DFT results

## trigonal VMgO2 in P-3m1
r2SCAN+rVV10 results
largest atomic moment: 2.09 μB
magnetisation: 0.00 T
lead of parallel spins over the best other order: -405 meV per magnetic atom

## orthorhombic TaCu3Te2Se2 in Cmm2
HSE06 results
calculated least direct gap: 2.38 eV

## NiCl2 in Pnnm
r2SCAN+U results
largest atomic moment: 1.67 μB
magnetisation: 0.00 T
lead of parallel spins over the best other order: -40 meV per magnetic atom
observed: NiCl2 (CdCl2 type, R-3m): ordered moment 2.11 μB (for Ni)

## rhombohedral Cr5Al3O12 in R3
r2SCAN+U results
calculated band gap: 3.23 eV